Calculated properties

Formula & Space group & Functional & Remark & Result \\
\hline
orthorhombic Nb2WMoS8 & #25 & DFT-r2SCAN & doubtful: it includes the strain energy of another functional's geometry & ΔEf -1.07 eV per atom \\
orthorhombic Ta2Nb3N5 & #71 & DFT-PBEsol & - & mean atomic volume 10.5 Å^3/atom \\